Simulation summary

formation of Rh(SiH3)2(acac) from Rh(acac) and Si2H6 via gas-phase oxidative addition, acac: acetylacetonate by ωB97X-D3(BJ) (remark: a species has a lower, rearranged form; the bond is only partly broken in the product) -> Hirshfeld (stockholder) charge of rhodium in the product 0.19 e
gas-phase oxidative addition Rh(MeCp) + HCl → RhH(MeCp)Cl by ωB97X-D3(BJ) -> Hirshfeld (stockholder) charge of rhodium in the product 0.30 e
gas-phase oxidative addition Rh(C2H4)Cp + HCl → RhH(C2H4)CpCl by ωB97X-D3(BJ) -> Hirshfeld (stockholder) charge of rhodium in the product 0.37 e
homogeneous gas-phase addition reaction Rh(acac)(1,5-COD) + SiH4 → RhH(SiH3)(acac)(1,5-COD), acac: acetylacetonate, cod: 1,5-cyclooctadiene by ωB97X-D3(BJ) (remark: a species has a lower, rearranged form) -> Hirshfeld (stockholder) charge of rhodium in the product 0.31 e
oxidative addition (OA) of gaseous HCl to gaseous Rh(acac)(CO) giving gaseous RhH(acac)Cl(CO), acac: acetylacetonate by ωB97X-D3(BJ) -> Hirshfeld (stockholder) charge of rhodium in the product 0.42 e
gas-phase oxidative addition Rh(C2H4)(acac) + HCl → RhH(C2H4)(acac)Cl, acac: acetylacetonate by ωB97X-D3(BJ) (remark: a species has a lower, rearranged form) -> Hirshfeld (stockholder) charge of rhodium in the product 0.44 e
gas-phase reaction Rh(Me-amd)(CO) + SiH4 → RhH(Me-amd)(SiH3)(CO), Me-amd: N,N'-dimethylacetamidinate by ωB97X-D3(BJ) (remark: the bond is only partly broken in the product) -> Hirshfeld (stockholder) charge of rhodium in the product 0.25 e
gas-phase oxidative addition Rh(MeCp) + HI → RhH(MeCp)I by ωB97X-D3(BJ) -> Hirshfeld (stockholder) charge of rhodium in the product 0.26 e